Computed values

| formula | symmetry | theory | remark | energy of mixing ΔE_mix (reference states: Ti₄N and Hf₄N, both in space group Cmmm) [meV/atom] |
|---|---|---|---|---|
| HfNTi₃ | Amm2 | hybrid DFT (HSE06) | doubtful: it includes the strain energy of another functional's geometry | 43.90 |
| Hf₂NTi₂ | Cmmm | N12-SX | doubtful: it includes the strain energy of another functional's geometry | 16.94 |